First-principles data

Compound	Space group	Case	Theory	Remark	Result
Al3Ga2Ti	P-4m2, no. 115	-	HSE06	-	atomic volume 17 Å³ per atom
Sn2CGe	P6_3mc, no. 186	-	HSE06	-	Debye temperature from elastic constants 319.2 K
GaZn2Ru4Ge	P4/mmm, no. 123	-	HSE06	-	N(E) within ~0.2 eV of E_F 0.885 states/eV per atom
Ir7W	Fm-3m, no. 225	-	BEEF-vdW	-	N(E) within ~0.2 eV of E_F 0.758 states/eV per atom; VRH shear modulus G 214.0 GPa; Hill Young's modulus E_H 528.1 GPa; C11 558.0 GPa; C12 217.2 GPa; C44 249.2 GPa
Zn2AuTi	P4/mmm, no. 123	-	r²SCAN+SOC	-	E_f -0.3 eV/atom
LaAcNa2Se4	P2/m, no. 10	on the lattice of Na2AcYSe4	PBEsol	-	lowest Γ-point phonon frequency excluding acoustic modes (imaginary reported as negative) 45.84 cm-1; direction-averaged optical dielectric constant 6.068; polarization-averaged long-wavelength refractive index 2.463
TiMo2CN2	P3m1	-	PBEsol+DMFT	-	maximum dynamically screened moment of a d shell in the paramagnetic state 0.154 μ_B; largest instantaneous d-shell magnetic moment 1.689 μ_B; quasiparticle mass enhancement 1/Z 1.155
La2SbO2	I4/mmm, no. 139	-	HSE06	-	atomic volume 23 Å³ per atom
V2CSb	P6_3/mmc, no. 194	-	r²SCAN	-	E_f -0.4 eV/atom
hexagonal close-packed argon	-	-	PBEsol+D3(BJ)	-	lowest Γ-point phonon frequency excluding acoustic modes (imaginary reported as negative) 30.53 cm-1
TiNbAl4	F-43m	-	r²SCAN	-	atomic volume 16 Å³ per atom
TiP2O6F2	P-3m1	-	rVV10	doubtful	harmonic mean of the directional hole effective masses 1.970 m_e